At the mBEEF level, a Ti_Cr center in a sheet of chromium(III) iodide (site fraction 1/8) shows a total spin magnetic moment of the cell of 22 μB and a maximum local spin moment of 3.261 μB.
According to DFT (r2SCAN), a Cd_Gd center (site 2 of 2) in bixbyite gadolinium(III) oxide (site fraction 1/16) has a total spin magnetic moment of the cell of 104 μB and a maximum local spin moment of 6.908 μB.